Formula  Space group  System  Theory  Remark  Surface energy γ [J/m2]
CuZn2AlSe4  #121  (110) facet  r2SCAN+rVV10  -  0.60
SrCa(SO4)2  #2  (011) facet  r2SCAN meta-GGA  -  0.39
Gd7AlV8O32  #42  (010) facet  r2SCAN meta-GGA  -  0.55
geikielite (magnesium titanate)  #148  (10-14) facet  r2SCAN meta-GGA  -  1.16
LiGdHg14Be4Se20  P1  (210) surface  r2SCAN+rVV10  -  0.38
Cd(SH)Br  #186  (11-20) facet  r2SCAN+rVV10  -  0.31
Pt3CuAg2  #164  (01-12) facet  r2SCAN+rVV10  -  1.77
TaRh3Pt4  #123  (001) facet  r2SCAN meta-GGA  -  1.76
LuScMg4Rh4  #38  (010) facet  r2SCAN meta-GGA  -  1.21
GeOs4Te7  #146  (02-21) facet  r2SCAN meta-GGA  -  0.99
Ba4Hf3Nb4O15  #123  (001) facet, another cut of the same face  r2SCAN meta-GGA  -  1.23
Al3V3O8  #160  (02-21) facet  r2SCAN meta-GGA  may be polar  1.82